Computed values

Calculations on K3 O4 V1 (space group Pmn21, no. 31) with PBE yield a calculated band gap of 3.81 eV.
Calculations on Ac2 La1 Mn1 O1 (space group P4/mmm, no. 123) with r2SCAN (remark: the magnetic order is undecided) yield a maximum local magnetic moment of 4.75 μB, a magnetisation μ_0M of 0.32 T, an absolute DOS spin polarization at E_F of 1 % and an energy of the lowest non-ferromagnetic order relative to the ferromagnetic state of 4 meV per magnetic atom.
With r2SCAN, we obtain for Ag1 F4 Li1 (space group C2/m, no. 12) (gap: HSE06, wavelength: 589, thickness: 500) a calculated Kane parameter E_p for the transition across the lowest direct bandgap of 0.03 eV.
With r2SCAN, we obtain for Ir1 Ni2 Os1 Re2 (space group P21/m, no. 11) a volume per atom of 13.1 Å^3/atom.
With HSE06+D3, we obtain for Ag1 Bi1 Br2 Se1 (space group Cmc21, no. 36) a calculated band gap of 1.41 eV.
Calculations on PdGeTeO6 (space group P-31c) with r2SCAN yield a maximum local magnetic moment of 1.36 μB, a magnetisation μ_0M of 0.00 T and an energy of the lowest non-ferromagnetic order relative to the ferromagnetic state of -42 meV per magnetic atom.
Calculations on Cu1 Gd1 I5 Li1 (space group Cc, no. 9) with r2SCAN yield a volume per atom of 37.1 Å^3/atom.
Calculations on Mg1 N3 Sr1 V1 (space group Cc, no. 9) with r2SCAN yield a heat of formation of -1.22 eV/atom.